Calculated properties

formula & symmetry & case & method & remark & result \\
\hline
Ni3Al & Pm-3m & L1_2 structure, uniaxial tension along [111], all other stress components relaxed & PBEsol & - & lowest phonon frequency (over a small supercell's wavevectors without the translations, negative if imaginary, at 7.5% tensile strain) 2.93 THz; lowest phonon frequency (over a small supercell's wavevectors without the translations, negative if imaginary, at 10% tensile strain) 1.90 THz \\
amorphous phase of In-Ga-Zn-O with 2:3:1 cation stoichiometry & - & O atom (bonded to 1 In and 2 Ga; 2.69 Å from the defect) at interstitial H (charge -1; as H on metal; nearest metals In at 1.9 Å, In at 1.9 Å, In at 2.8 Å, Ga at 3.0 Å and Ga at 3.1 Å) & HSE06 on r2SCAN geometries & such values missed their lab check; a learned potential made the glass; usually not the lowest form at this charge; includes a lasting rearrangement of the glass; the sign means little, as η is near 1 & quadrupole coupling C_Q of ¹⁷O 4.78 MHz \\
Al(acac)(CH3)(ads) → Al(CH3)(ads) + acac(ads) on Pt(111) & - & acac: acetylacetonate & RPBE//rev-vdW-DF2 & this method puts whole depositions too far uphill & reaction energy (each species adsorbed separately) 1.55 eV \\
wurtzite GaN & P63mc & N interstitial complexed with substitutional Ge on the Ga site (N_i–Ge_Ga), N↑ − N↓ equivalent to 2 μB at q = +2 and 1 μB at q = +1 & HSE06 + one-dimensional multiphonon theory & the pair isn't bound at some charges; the carrier changes its orbital on the way; such values missed their lab check badly, and real capture can be far faster & direct multiphonon capture cross-section at 300 K (hole capture at charge +1) 1.8e-19 cm²; direct multiphonon capture cross-section at 150 K (hole capture at charge +1) 2.8e-20 cm²; direct multiphonon capture cross-section at 450 K (hole capture at charge +1) 4.7e-19 cm²; direct multiphonon capture coefficient at 300 K (hole capture at charge +1) 1.8e-12 cm³/s; activation energy of the capture cross-section near 300 K (hole capture at charge +1) 0.06 eV \\
amorphous ternary oxide containing indium and gallium in a mole ratio of 1 to 1 & - & quenched, defect-free, sample ID 6 & LAK ΔSCF on r2SCAN geometries & such values missed their lab check; a learned potential made the glass & change in the mean binding-energy difference O 1s less In 3d (relative to crystalline In2O3) 0.12 eV; change in the mean binding-energy difference O 1s less Ga 2p (relative to crystalline β-Ga2O3) -0.21 eV \\
zinc-blende GaAs & F-43m & N on As's site next to Sn on Ga's site, in its lowest form at each charge & HSE06 & - & relaxation volume (charge 0) -14.6 Å³; slope of the formation energy with tensile biaxial strain in the (001) plane (charge 0) 76 meV/%; slope of the formation energy with tensile strain under uniaxial stress along [110] (charge 0, minimum over orientations) 12 meV/%; slope of the formation energy with tensile strain under uniaxial stress along [110] (charge 0, maximum over orientations) 62 meV/% \\
amorphous In-Ga-Zn oxide (In:Ga:Zn = 1:1:4) & - & O atom (neighbours Zn at 1.93 Å (which has 4 O), Zn at 2.04 Å (5 O), Zn at 2.05 Å (5 O), Zn at 2.14 Å (5 O); 2.7 Å from the defect) at interstitial H (charge -1; as H on metal; nearest metals Zn at 1.6 Å, Zn at 1.8 Å, Zn at 2.7 Å, Zn at 3.0 Å and Ga at 3.1 Å) & HSE06 ΔSCF on r2SCAN geometries & not checked against measurements; a learned potential made the glass; usually not the lowest form at this charge; without the cell's charged background, about 0.2 eV higher per unit of positive charge & core-level O 1s binding-energy shift (relative to its element's mean in the defect-free film) -1.24 eV \\
hydroxylated anatase TiO2(001), with 4.7 terminal OH per nm² & - & Cl atom (in Cl3Si; bonded to Si; one of 3 alike) of the adsorbed product of the step O-H* + SiCl4 → O-SiCl3* + HCl, coverage 0.78 per nm² & HSE06 ΔSCF on r2SCAN+rVV10 geometries & its lab check passed, but had no case like this; the real surface's full reconstruction is left out; the product may have lower forms & core-level Cl 2p3/2 binding energy (from the vacuum level of the adsorbate-free surface, calibrated to one measured line) 205.61 eV \\